According to ωB97X-D3(BJ), gaseous B(tBu)Cl2⁺ (doublet, cation of: (tert-butyl)dichloroborane) has a B-C distance (center to ligand) of 1.891 Å, a B-Cl distance (center to ligand) of 1.684 Å, a C-B-Cl angle of 115 degrees and a Cl-B-Cl angle of 131 degrees.
According to ωB97X-D3(BJ), gaseous B(CH2SiMe3)Cl2⁻ (doublet, anion of: dichloro(trimethylsilylmethyl)borane) (remark: the ion is at best metastable) has a B-C distance (center to ligand) of 1.604 Å, a B-Cl distance (center to ligand) of 1.877 Å, a smallest C-B-Cl angle of 113 degrees, a largest C-B-Cl angle of 114 degrees and a Cl-B-Cl angle of 110 degrees.
According to PBE0-D3(BJ), gaseous [BMe2Cl]2 has a B-C distance (centre to ligand) of 1.555 Å, a B-Cl distance (centre to ligand) of 1.784 Å, an intrinsic atomic orbital charge on the central B of 0.34 e, a Bader charge on the central B of 2.02 e and a distance between the two central atoms of 3.609 Å.
At the ωB97X-D3(BJ) level, gaseous BMe3(OH2) (name: aquatrimethylboron) shows a B-C distance (center to ligand) of 1.604 Å, a B-O distance of 1.926 Å, a smallest C-B-C angle of 117 degrees, a largest C-B-C angle of 118 degrees, a smallest C-B-O angle of 99 degrees and a largest C-B-O angle of 100 degrees.
At the ωB97X-D3(BJ) level, gaseous BEtCl2⁺ (doublet, cation of: dichloro(ethyl)borane) shows a B-C distance (center to ligand) of 1.855 Å, a B-Cl distance (center to ligand) of 1.676 Å, a C-B-Cl angle of 112 degrees and a Cl-B-Cl angle of 136 degrees.
According to ωB97X-D3(BJ), an intermediate of the gas-phase ligand exchange Al(CH3)3 + BH3 → AlH(CH3)2 + BH2CH3 (singlet, with both the old and the new bonds) has a B-C distance (bond that the reaction forms) of 1.69 Å and a B-C Mayer bond order (bond that the reaction forms) of 0.83.
At the ωB97X-D3(BJ) level, the product complex for the gas-phase ligand-exchange reaction B(CH₃)₃ + BH₃ → BH(CH₃)₂ + BH₂CH₃ (singlet) shows a B-C distance (bond that the reaction breaks) of 2.99 Å, a B-C Mayer bond order (bond that the reaction breaks) of 0.00, a B-H distance (bond that the reaction breaks) of 1.31 Å, a B-H Mayer bond order (bond that the reaction breaks) of 0.49, a B-H distance (bond that the reaction forms) of 1.34 Å and a B-H Mayer bond order (bond that the reaction forms) of 0.45.
According to PBE0-D3(BJ), gaseous [BMe2(OAc)]2 has a B-C distance (centre to ligand) of 1.595 Å, a shortest B-O distance (centre to ligand) of 1.544 Å, a longest B-O distance (centre to ligand) of 1.559 Å, an intrinsic atomic orbital charge on the central B of 0.40 e, a Bader charge on the central B of 2.12 e and a distance between the two central atoms of 3.512 Å.